First-principles data

diamond cubic Si (space group Fd-3m, No. 227), substitutional Pt dopant complexed with a C interstitial, charge +1, spin 1/2, about Cs symmetry, nucleus: Si with 1 C at 1.81 Å and 3 Si at 2.34 to 2.39 Å, 1.81 Å from the atom with the most spin by HSE06 hybrid DFT (remark: the isotropic part lacks core polarization) => isotropic ²⁹Si hyperfine coupling a 30.3 MHz, axial ²⁹Si hyperfine coupling b (A∥ = a + 2b) 0.81 MHz